Computed values

Formula & Method & Remark & Result \\
\hline
Bi$_{2}$Se$_{3}$(0001) on top of GaSb(111)A & r2SCAN+rVV10 & - & ideal work of separation 0.65 J m⁻²; shortest nearest-neighbor distance across the interface 2.43 Å; interfacial dipole 0.88 eV \\
TaB2 on diamond(111) & r2SCAN with HSE06 band edges & this method failed its lab check & Schottky barrier to the conduction band 4.19 eV; Schottky barrier to the valence band 1.10 eV \\
Pm-3m ScRh3(110) on F-43m BeTe(110) & r2SCAN+rVV10 & - & shortest nearest-neighbor distance across the interface 2.10 Å; interfacial dipole 0.20 eV \\
ThOS(001) on top of MgAl$_{2}$O$_{4}$(100) & r2SCAN+rVV10 & - & shortest nearest-neighbor distance across the interface 2.23 Å \\